Calculated properties

| compound | symmetry | case | functional | result |
|---|---|---|---|---|
| Pb4SnSe2Te3 | Imm2 | +3% biaxial strain in the (010) plane | PET-OMat-S (machine-learned potential) | strain energy per atom 11.69 meV per atom; mean in-plane stress σ_∥ (positive = tensile) 1.689 GPa |
| CoNi2Ga | P4/mmm | -3% biaxial strain in the (001) plane | LDA (VWN) | net spin moment 0.43 Bohr magnetons per atom |